1. ScNi6P4 (P-6m2): DFT-PBEsol mean atomic volume 11.6 Å^3/atom